formula; symmetry; theory; result
orthorhombic cesium tetrachloroaluminate (CsAlCl₄); Pnma; r²SCAN+rVV10; "average net Bader charge per Cs atom 0.90 e; average net Bader charge per Al atom 2.46 e; average net Bader charge per Cl atom -0.84 e"
tetragonal Ag5 Cu3; P4mm; DFT-r2SCAN; "average net Bader charge per Cu atom 0.07 e; average net Bader charge per Ag atom -0.04 e"
tetragonal F6 In1 K1 Tl2; I4/m; DFT-r2SCAN; "average net Bader charge per K atom 0.89 e; average net Bader charge per Tl atom 0.88 e; average net Bader charge per In atom 2.17 e; average net Bader charge per F atom -0.80 e"
monoclinic gadolinium pyrosilicate (Gd₂Si₂O₇); P2₁/c; DFT-r2SCAN; "average net Bader charge per Gd atom 2.26 e; average net Bader charge per Si atom 3.31 e; average net Bader charge per O atom -1.59 e"
tetragonal Nb1 Te1 Ti2; P4/mmm; DFT-r2SCAN; "average net Bader charge per Ti atom 0.83 e; average net Bader charge per Nb atom -0.43 e; average net Bader charge per Te atom -1.24 e"
Ba12Sr6Ca; R-3; DFT-r2SCAN; "average net Bader charge per Ba atom 0.26 e; average net Bader charge per Sr atom -0.32 e; average net Bader charge per Ca atom -1.13 e"
Zr6PdTe2; P-62m; DFT-r2SCAN; "average net Bader charge per Zr atom 0.96 e; average net Bader charge per Pd atom -2.27 e; average net Bader charge per Te atom -1.74 e"
tetragonal Bi1 In1 N1 Sr2; P4/mmm; r²SCAN+rVV10; "average net Bader charge per Sr atom 1.40 e; average net Bader charge per In atom 0.45 e; average net Bader charge per Bi atom -1.59 e; average net Bader charge per N atom -1.65 e"
monoclinic I6 In5 Li1; C2/m; r²SCAN+rVV10; "average net Bader charge per Li atom 0.91 e; average net Bader charge per In atom 0.61 e; average net Bader charge per I atom -0.66 e"
monoclinic Ge1 Pd5; C2/m; DFT-r2SCAN; "average net Bader charge per Pd atom -0.12 e; average net Bader charge per Ge atom 0.61 e"
monoclinic Ti(HAsO₄)₂·H₂O; P2₁/c; r²SCAN+rVV10; "average net Bader charge per Ti atom 2.44 e; average net Bader charge per H atom 0.64 e; average net Bader charge per As atom 2.88 e; average net Bader charge per O atom -1.20 e"
trigonal Ba1 Cl6 Sc1 Tl1; P3̄1c; r²SCAN+rVV10; "average net Bader charge per Tl atom 0.78 e; average net Bader charge per Ba atom 1.64 e; average net Bader charge per Sc atom 2.02 e; average net Bader charge per Cl atom -0.74 e"
orthorhombic Au3 Bi2 Sn1; Cmcm; r²SCAN+rVV10; "average net Bader charge per Au atom -0.58 e; average net Bader charge per Sn atom 0.73 e; average net Bader charge per Bi atom 0.51 e"
trigonal Ag1 O6 Ta1 W1; P3̄1c; DFT-r2SCAN; "average net Bader charge per Ag atom 0.83 e; average net Bader charge per Ta atom 3.00 e; average net Bader charge per W atom 3.11 e; average net Bader charge per O atom -1.16 e"
monoclinic C₇H₈BiBr₃Te; P2₁/c; r²SCAN+rVV10; "average net Bader charge per Bi atom 1.34 e; average net Bader charge per C atom -0.13 e; average net Bader charge per H atom 0.08 e; average net Bader charge per Te atom 0.67 e; average net Bader charge per Br atom -0.56 e"
monoclinic Pt2 Sb2 Sr1; C2/m; DFT-r2SCAN; "average net Bader charge per Sr atom 1.46 e; average net Bader charge per Pt atom -0.94 e; average net Bader charge per Sb atom 0.21 e"
orthorhombic La3 Si4 Sr3; Amm2; DFT-r2SCAN; "average net Bader charge per Sr atom 1.16 e; average net Bader charge per La atom 1.11 e; average net Bader charge per Si atom -1.63 e"
monoclinic C1 F1 S1 Sc3; P2₁/m; DFT-r2SCAN; "average net Bader charge per Sc atom 1.52 e; average net Bader charge per C atom -2.23 e; average net Bader charge per S atom -1.50 e; average net Bader charge per F atom -0.83 e"
hexagonal Cs6 K7; P6₃/mmc; DFT-r2SCAN; "average net Bader charge per Cs atom 0.37 e; average net Bader charge per K atom -0.19 e"
tetragonal Ga2 Ir1 Pt1; P4/mmm; DFT-r2SCAN; "average net Bader charge per Ir atom -0.79 e; average net Bader charge per Pt atom -0.86 e; average net Bader charge per Ga atom 0.83 e"
tetragonal Cs2 F4 V1; I4/mmm; r²SCAN+U; "average net Bader charge per Cs atom 0.90 e; average net Bader charge per V atom 1.61 e; average net Bader charge per F atom -0.85 e"
Rb3TlNp2Te6; C2/m; r²SCAN+rVV10; "average net Bader charge per Rb atom 0.78 e; average net Bader charge per Tl atom 0.45 e; average net Bader charge per Np atom 1.69 e; average net Bader charge per Te atom -1.02 e"
Cs3SnS3; C2/c; r²SCAN+rVV10; "average net Bader charge per Cs atom 0.80 e; average net Bader charge per Sn atom 1.13 e; average net Bader charge per S atom -1.18 e"
cubic Al1 Cu1; Pm3̄m; DFT-r2SCAN; "average net Bader charge per Cu atom -1.54 e; average net Bader charge per Al atom 1.54 e"
orthorhombic Cu1 O1 Sb1 Se1; Pmc2₁; DFT-r2SCAN; "average net Bader charge per Cu atom 0.33 e; average net Bader charge per Sb atom 1.70 e; average net Bader charge per O atom -1.29 e; average net Bader charge per Se atom -0.75 e"
monoclinic Ba2 S6 Sc1 Zr1; P2₁/c; r²SCAN+rVV10; "average net Bader charge per Ba atom 1.54 e; average net Bader charge per Sc atom 1.86 e; average net Bader charge per Zr atom 2.21 e; average net Bader charge per S atom -1.19 e"
CaRh4In6; I-42m; DFT-r2SCAN; "average net Bader charge per Ca atom 1.41 e; average net Bader charge per Rh atom -0.91 e; average net Bader charge per In atom 0.37 e"
hexagonal Rh3 Sn1; P6₃/mmc; DFT-r2SCAN; "average net Bader charge per Rh atom -0.29 e; average net Bader charge per Sn atom 0.88 e"
tetragonal Co1 Ga2 Ru1; P4/mmm; DFT-r2SCAN; "average net Bader charge per Co atom -0.20 e; average net Bader charge per Ru atom -0.72 e; average net Bader charge per Ga atom 0.46 e"
triclinic Cs2 Cu1 F12 Fe3; P1̄; r²SCAN+U; "average net Bader charge per Cs atom 0.95 e; average net Bader charge per Cu atom 1.44 e; average net Bader charge per Fe atom 1.97 e; average net Bader charge per F atom -0.77 e"
LaZn4Ga3; P4/mmm; DFT-r2SCAN; "average net Bader charge per La atom 1.46 e; average net Bader charge per Zn atom -0.02 e; average net Bader charge per Ga atom -0.47 e"
rhombohedral barium hexafluoroplumbate (BaPbF₆); R3̄; DFT-r2SCAN; "average net Bader charge per Ba atom 1.78 e; average net Bader charge per Pb atom 2.50 e; average net Bader charge per F atom -0.71 e"